Calculated properties

DD-PBE0 gives interstitial O in amorphous In-Ga-Zn oxide (In:Ga:Zn = 2:1:2) (at a site where it rests at charge 0 as a peroxide ion, with O bonded to Ga at 1.88 Å, In at 2.24 Å, and O bonded to In at 2.19 Å, In at 2.24 Å) (remark: a learned potential made the glass; not checked against measurements, and a related check on crystals missed; a single hole may be bound too weakly; one site in one model; includes a lasting rearrangement of the glass; a lower form of another sort isn't counted) a transition level below conduction band (0/-1) of 0.68 eV, a transition level below conduction band (-1/-2) of 1.67 eV, a transition level above valence band (0/-1) of 2.42 eV and a transition level above valence band (-1/-2) of 1.43 eV. r²SCAN+rVV10 predicts that the reaction La-O + H2 → La-H + H-O of one molecule with one La-O bond in LaAlO3 in non-crystalline form (one 2.4 Å bond, chosen for its low-lying saddle point, between the attacked La (bonded to 7 O) and the leaving O (bonded to 1 Al and 2 La, at 102° and 125° to the bond)) (remark: a learned potential made the glass; other bonds change too) has a zero-point correction to the reaction energy (from the free gas and the empty glass) of 0.20 eV.